{"compound": "4H-SiC", "space_group": "P63mc, no. 186", "system": "point defect Pd_{Si}, on the hexagonal site of Si, net spin 1 μB at charge +1 and 2 μB at charge 0", "method": "DFT-r2SCAN", "remark": "this method missed its lab check", "(0/+) charge transition level above the VBM [eV]": 0.68, "(0/+) charge transition level below the CBM [eV]": 1.92}
{"compound": "monoclinic HfO2", "space_group": "P21/c", "system": "La on Hf's site next to a vacancy of O, on the O site with 3 Hf neighbours at a mean 2.08 Å, net spin 1 μB at charge +2 and 0 μB at charge +1", "method": "HISS", "remark": "the host itself traps this carrier about as well; this method missed its lab check", "(+/2+) charge transition level above the VBM [eV]": 0.63, "(+/2+) charge transition level below the CBM [eV]": 5.95}
{"compound": "Si on Mo's site in free-standing monolayer 2H-MoS2", "method": "rev-vdW-DF2", "remark": "such values missed their lab check", "(0/+) charge transition level above the VBM [eV]": -0.04, "(0/+) charge transition level below the CBM [eV]": 1.77, "absolute (+1/0) transition level (vacuum level = 0) [eV]": -6.20, "(−/0) charge transition level above the VBM [eV]": 0.95, "(−/0) charge transition level below the CBM [eV]": 0.78, "absolute (0/-1) transition level (vacuum level = 0) [eV]": -5.21}
{"compound": "Si", "system": "point defect Re_{i}, in its lowest form at each charge", "observed": "Si (Fd-3m): defect level below the conduction band = 0.07 eV (for Re, acceptor, probably interstitial)", "method": "DD-r2SCAN", "(−/0) charge transition level above the VBM [eV]": 0.99, "linear pressure coefficient of ε(0/-1) − E_VBM [meV/GPa]": -11, "pressure coefficient of the (0/-1) transition level relative to the conduction band, as depth below the CBM [meV/GPa]": -6}